Calculated properties

(010) InGa2Al2As5 surface (Cm), 4.1 Å thick film / PBE+D3(BJ) (remark: doubtful: it includes the strain energy of another functional's geometry) / specific surface energy: 0.7 J m-2
In3P2Sb (C222_1) / PET-MAD-S 1.6 (machine-learned potential) / bulk modulus B: 57 GPa
LiSr3CaGaAs4 (Cm) / PET-OMat-S (machine-learned potential) / bulk modulus B: 37 GPa
AlB3N2P2 (Cm), neutral P vacancy (3-fold site), 32-atom cell / DFT-LDA / calculated largest eigenvalue gap in the neighborhood of the Fermi level: 0.775 eV / calculated energy separation between the highest filled and lowest empty states: 0.000 eV
(100) TaWMo surface (I4mm), 6.4 Å thick film / r²SCAN+rVV10 / average DOS within approximately ±0.2 eV of the Fermi level: 0.717 states/eV per atom
Si5C (I-4m2) / r²SCAN / average DOS within approximately ±0.2 eV of the Fermi level: 0.037 states/eV per atom
HfSeTe (P3m1), freestanding sheet, 5 monolayers / PW91 (remark: doubtful) / work function: 4.9 eV
(11-20) CdSnSbBi surface (R3m), 9.4 Å thick film / PBE+D3(BJ) (remark: doubtful) / average DOS within approximately ±0.2 eV of the Fermi level: 0.140 states/eV per atom
TaRu3 (Pm-3m), Au dopant on a Ru site (AuRu), substitution level 1/24 / GGA-PBE / substitutional energy: 0.0 eV
RuTe2 (Pa-3), (001) surface, 6.4 Å film / PET-MAD-S 1.6 (machine-learned potential) / specific surface energy: 0.9 J m-2
Cu2InGaO4 (P-3m1) / GGA-PBEsol / electron band mass: 0.46 m0
(010) Hf2ZrTiN4 surface (C2/m), 7.9 Å thick film / GGA-PBEsol / specific surface energy: 3.0 J m-2